Simulation summary

* CsBiSSe (space group R3m, No. 160), biaxially strained by -0.8% in the (0001) plane: DFT-HSE06 (remark: doubtful) hole mass (harmonic mean over directions) 0.684 m_e
* Hf5Ga2N3 (space group R-3m, No. 166): PET-MAD-S 1.6 (machine-learned potential) bulk modulus 168 GPa
* NaCaP (space group F-43m, No. 216): DFT-r2SCAN mean electron effective mass 0.66 m_e
* ordered Ti1.5Hf1.5V (space group Immm, No. 71): SOGGA (remark: doubtful: it includes the strain energy of another functional's geometry) formation energy 0.17 eV/atom